* Sr4CaTe5 (space group I4/mmm), neutral Te vacancy (next to 6 Sr), 30-atom cell, from the pure elements: r2SCAN E_f 4.67 eV
* Sc4CNSe2 (space group P2/m), neutral antisite N on the C sublattice (N_C), 32-atom cell, from the pure elements: HSE06 (remark: doubtful: it includes the strain energy of another functional's geometry) E_f -1.66 eV
* NaLiMnS2 (space group P1), neutral antisite Li on the Na sublattice (Li_Na), 30-atom cell, from the pure elements: MACE-MPA-0 (machine-learned potential) E_f -0.04 eV
* MgPb5S2Se4 (space group P-1), neutral Pb vacancy (next to 6 Se), 36-atom cell, from the pure elements: PBEsol (remark: doubtful) E_f 1.89 eV
* MnRhAsO (space group P4/nmm), neutral Rh vacancy defect (Vac_Rh), 32-atom cell, from the pure elements: BEEF-vdW (remark: doubtful: it includes the strain energy of another functional's geometry) E_f 1.95 eV
* PdNi3Ga3Al (space group R3), neutral Ga-on-Pd antisite, 32-atom cell, from the pure elements: PET-OMat-S (machine-learned potential) E_f 1.66 eV
* cuprous telluride (Cu2Te) (space group C2/m), neutral Te vacancy defect (Vac_Te), 24-atom cell, Te-rich: r2SCAN+D3(BJ)+SOC (remark: doubtful: it includes the strain energy of another functional's geometry) E_f 2.04 eV
* LaPt3Sn (space group P4mm), neutral La vacancy, 30-atom cell, from the pure elements: HSE06 (remark: doubtful: it includes the strain energy of another functional's geometry) E_f 4.91 eV